Substitutional K on the Ge site (K_Ge) in zinc-blende GeSi was studied in r2SCAN with HSE06 band edges (remark: a charge may not be stable; a further charge may be stable), where its most positive thermodynamically stable charge state equals 1 e.
A surface O atom (bonded to Zr, and to C of the adsorbate; 0.5 Å above the adsorbate-free surface's top heavy atom) beside reacted CF2 (split into CF (on O and Zr) and F (on Zr)) on clean m-ZrO2(-111) (areal coverage of 0.75 per square nanometer) was studied in PBEsol ΔSCF on r2SCAN+rVV10 geometries (remark: its lab check passed, but had no case like this; other products may be lower), where its binding energy Eb of the oxygen 1s level with respect to the vacuum level of the surface without adsorbates (calibrated to one measured line) equals 537.80 eV and its EB(O 1s) − EB(substrate O 1s) equals 2.46 eV.